r²SCAN gives In4P6N12S (No. 8) a bulk modulus divided by modulus of rigidity of 1.08, a v_l of 5.60 km s⁻¹, a transverse speed of sound of 3.60 km s⁻¹, a mean sound velocity v_m of 3.95 km s⁻¹, a T_D of 494 K and a minimum lattice thermal conductivity of 1.3 W m-1 K-1.